DFT results

CaScTiPt2 [I-4m2]
functional: SevenNet-0 (machine-learned potential)
bulk modulus K: 90 GPa

FeGa3 [P4_2/mnm], cobalt substituting for iron, 1 out of 8
functional: optB88-vdW
remark: doubtful: the moment doesn't fit the electron count, so bands are partly filled on this k-mesh
total magnetic moment per cell: 0.854 μB
largest single-site spin moment (m_max): 0.338 μB

Zr2AuC [Cmcm], (001) surface, d_slab = 4.7 Å
functional: r²SCAN
mean nearest-neighbour (NN) spacing: 2.413 Å
height difference between the highest and lowest nuclei in the film: 2.793 Å
shortest interatomic distance: 2.265 Å

Ba2BiNbO6 [C2/m], (010) surface, 6.0 Å film
functional: GGA-PBEsol
ionisation energy: 5.39 eV

LaMn2Al2C [P4/mmm]
functional: LDA
density of states N(E) averaged over approximately EF ± 0.4 eV: 0.654 states/eV per atom
spin polarization ratio near the Fermi energy: -13.94 %
largest single-site spin moment (m_max): 1.043 μB

Ti3InN [C2/m], (100) surface, 17.7 Å film
functional: r²SCAN
density of states N(E) averaged over approximately EF ± 0.2 eV: 0.750 states/eV per atom

AgHg2I5 [P1], neutral iodine self-interstitial, calculated in a cell of 32 atoms
functional: GGA-PBEsol
greatest distance moved by any host atom: 2.243 Å

LuNiAl2 [Cmcm], (110) surface, 11.1 Å film
functional: GGA-PBEsol
WF: 4.58 eV